r2SCAN run on ordered AlP₀.₅As₀.₅ (110) surface [Pmn2₁], slab thickness = 6.8 Å finished: electron affinity (EA) = 3.8 eV
rSCAN run on wurtzite beryllium selenide (112̄0) surface [P6₃mc], slab thickness = 11.0 Å finished: electron affinity (EA) = 2.8 eV
HSE06@PBE run on GeSiN₂O (010) surface [Cc], slab thickness = 11.3 Å finished: electron affinity (EA) = 3.6 eV
r2SCAN+D3(BJ) run on δ-gallium selenide, sheet, layer number N = 1 finished: electron affinity (EA) = 3.6 eV; vs expt.: GaSe (phase not stated): electron affinity = 3.35 eV